DFT results

According to r2SCAN+rVV10//rev-vdW-DF2, SiCl₃F adsorbate on Mo₃Si(110), Si-terminated (remark: the same calculation in rev-vdW-DF2 missed its lab check) has an adsorption energy E_ads (negative = bound) of -0.45 eV and a ΔE_f [HF(g)/SiH₄(g)/HCl(g)/H₂(g) reference] of -4.32 eV.

According to ωB97M-V//r2SCAN+rVV10, HNMe2 adsorbed on Si(100)-(2×1), with one F on each dimer atom (intact molecule, surface coverage 0.85 nm^-2) (remark: not checked against measurements) has an adsorption energy (negative if bound) of -0.80 eV.

According to RPBE-D3//r2SCAN+rVV10, O₃ on am-Al₂O₃ with a surface OH concentration of 7.2×10¹⁴ cm⁻² (intact molecule, surface coverage 0.90 nm^-2) (remark: not checked against measurements; one small patch, and a learned potential made the glass; the surface is metastable, as it has a lower form) has an adsorption energy (negative if bound) of -0.40 eV.

At the vdW-DF2 level, propene adsorbed on bare Cu(111) (intact molecule, surface coverage 1.14 nm^-2) (remark: the same calculation in r2SCAN+rVV10 missed its lab check) shows an adsorption energy (negative if bound) of -0.30 eV.